- barium nickel trioxide (BaNiO3) (space group Pnma): r2SCAN density ρ 6.12 g/cm^3, E_hull (compound itself excluded from the hull) -106 meV/atom, cohesive energy E_c 5.00 eV atom⁻¹
- Sb2Te3 (space group Pnma): r²SCAN+rVV10 density ρ 6.23 g/cm^3, cohesive energy E_c 2.56 eV atom⁻¹, density of states at the Fermi level 0.18 per eV per atom; vs lab value: Sb2Te3 (R-3m): density = 6.29 g/cm³ (solid at its melting point), cohesive energy = 2.53 eV per atom (heats of formation)
- InSiAsS (space group R3m): r²SCAN+rVV10 density ρ 4.22 g/cm^3, E_hull (compound itself excluded from the hull) 117 meV/atom, cohesive energy E_c 3.75 eV atom⁻¹
- MgZr4N6 (space group C2/m): r2SCAN density ρ 5.58 g/cm^3, E_hull (compound itself excluded from the hull) 2 meV/atom, cohesive energy E_c 6.57 eV atom⁻¹
- LiSc2CoC4 (space group Immm): PBEsol density ρ 4.10 g/cm^3, E_hull (compound itself excluded from the hull) 120 meV/atom, density of states at the Fermi level 0.41 per eV per atom
- B6Sb (space group R-3m): r²SCAN+rVV10 density ρ 4.31 g/cm^3, E_hull (compound itself excluded from the hull) -1 meV/atom, cohesive energy E_c 5.80 eV atom⁻¹
- VReN4H4 (space group Pmma): r²SCAN+rVV10 density ρ 6.47 g/cm^3, E_hull (compound itself excluded from the hull) -53 meV/atom, cohesive energy E_c 4.71 eV atom⁻¹
- ordered PtHg0.2Zn0.8 (space group P4/m): r2SCAN density ρ 15.99 g/cm^3, E_hull (compound itself excluded from the hull) 53 meV/atom, cohesive energy E_c 3.93 eV atom⁻¹, density of states at the Fermi level 0.23 per eV per atom
- Sr2TiGeO6 (space group P4/mmm): r²SCAN+rVV10 density ρ 5.70 g/cm^3, E_hull (compound itself excluded from the hull) 22 meV/atom, cohesive energy E_c 6.01 eV atom⁻¹
- Nb3O (space group R-3c): r2SCAN density ρ 8.22 g/cm^3, E_hull (compound itself excluded from the hull) 142 meV/atom, cohesive energy E_c 6.50 eV atom⁻¹, density of states at the Fermi level 0.62 per eV per atom
- BaNi2P8 (space group I4/mmm): r2SCAN density ρ 3.92 g/cm^3, E_hull (compound itself excluded from the hull) 185 meV/atom, cohesive energy E_c 3.86 eV atom⁻¹, density of states at the Fermi level 0.42 per eV per atom
- Ta9MnFe10Sb10 (space group Pmm2): r2SCAN density ρ 11.07 g/cm^3, E_hull (compound itself excluded from the hull) 55 meV/atom, cohesive energy E_c 5.03 eV atom⁻¹, density of states at the Fermi level 0.09 per eV per atom
- HoCo2B2 (space group I4/mmm): r2SCAN density ρ 8.79 g/cm^3, E_hull (compound itself excluded from the hull) -41 meV/atom, density of states at the Fermi level 0.29 per eV per atom
- Y4Si3H4Br4F10 (space group P-1): r2SCAN density ρ 3.57 g/cm^3, E_hull (compound itself excluded from the hull) 67 meV/atom, cohesive energy E_c 4.81 eV atom⁻¹
- CuAuSiSe3 (space group Cc): r²SCAN+rVV10 density ρ 6.67 g/cm^3, E_hull (compound itself excluded from the hull) 64 meV/atom, cohesive energy E_c 3.75 eV atom⁻¹
- Fe7Ga5Al19 (space group R-3): r2SCAN density ρ 4.80 g/cm^3, E_hull (compound itself excluded from the hull) 46 meV/atom, cohesive energy E_c 3.86 eV atom⁻¹
- BiScS3 (space group P2_1/m): r2SCAN density ρ 4.46 g/cm^3, E_hull (compound itself excluded from the hull) 35 meV/atom, cohesive energy E_c 4.29 eV atom⁻¹
- γ-YPS: r2SCAN density ρ 4.05 g/cm^3, E_hull (compound itself excluded from the hull) -22 meV/atom, cohesive energy E_c 6.91 eV atom⁻¹; vs lab value: density = 4.04 g/cm³ (γ, theoretical (X-ray) density)
- ordered CsBa0.25Sr0.75AsO3 (space group P1): r2SCAN density ρ 4.48 g/cm^3, E_hull (compound itself excluded from the hull) 27 meV/atom, cohesive energy E_c 4.49 eV atom⁻¹
- Sc3VN4 (space group P63/mmc): r2SCAN density ρ 4.76 g/cm^3, E_hull (compound itself excluded from the hull) 64 meV/atom, cohesive energy E_c 6.39 eV atom⁻¹
- Li4CaC18As (space group P3m1): r2SCAN density ρ 2.44 g/cm^3, E_hull (compound itself excluded from the hull) 16 meV/atom, cohesive energy E_c 6.34 eV atom⁻¹, density of states at the Fermi level 0.14 per eV per atom
- FeSb2O(CO2)F11 (space group P1): r²SCAN+U+rVV10 density ρ 3.76 g/cm^3, E_hull (compound itself excluded from the hull) 25 meV/atom
- Ni2In3SnO8 (space group C2/m): r2SCAN density ρ 6.70 g/cm^3, E_hull (compound itself excluded from the hull) 98 meV/atom, cohesive energy E_c 4.58 eV atom⁻¹, density of states at the Fermi level 0.15 per eV per atom
- Na7CN2 (space group P-3m1): r2SCAN density ρ 1.20 g/cm^3, cohesive energy E_c 2.71 eV atom⁻¹, density of states at the Fermi level 0.258 per eV per atom
- MgAl3Si4 (space group Im-3m): r2SCAN density ρ 2.85 g/cm^3, E_hull (compound itself excluded from the hull) 399 meV/atom, cohesive energy E_c 3.53 eV atom⁻¹, density of states at the Fermi level 0.48 per eV per atom
- FePtAl2 (space group P4/mmm), treated as non-magnetic: r2SCAN density ρ 9.84 g/cm^3, cohesive energy E_c 5.02 eV atom⁻¹, density of states at the Fermi level 0.169 per eV per atom
- Rb2AsTe2 (space group C2/m): r2SCAN density ρ 3.92 g/cm^3, E_hull (compound itself excluded from the hull) 51 meV/atom, cohesive energy E_c 2.58 eV atom⁻¹
- TiNb3C3 (space group Pm-3m): PBEsol density ρ 7.18 g/cm^3, E_hull (compound itself excluded from the hull) 164 meV/atom, density of states at the Fermi level 0.90 per eV per atom
- KGaTe2 (space group Cc): r²SCAN+rVV10 density ρ 4.32 g/cm^3, E_hull (compound itself excluded from the hull) 13 meV/atom, cohesive energy E_c 3.07 eV atom⁻¹
- Nd3AlS6 (space group Cmc2_1): HSEsol density ρ 4.48 g/cm^3, E_hull (compound itself excluded from the hull) 14 meV/atom
- Ni11O18 (space group C2/m): r²SCAN+U density ρ 5.22 g/cm^3, E_hull (compound itself excluded from the hull) 100 meV/atom
- Li3AlP2 (space group Cmce): r2SCAN density ρ 1.86 g/cm^3, cohesive energy E_c 3.38 eV atom⁻¹; vs lab value: Li3AlP2 (orthorhombic): density = 1.866 g/cm³ (calculated from X-ray cell)